* one Sn atom on free-standing pristine monolayer GaSe: HSE06+rVV10 on r2SCAN+rVV10 geometries (remark: the same calculation in r2SCAN+rVV10 missed its lab check) maximum binding energy over all sites, relative to the free atom (positive = bound) 0.84 eV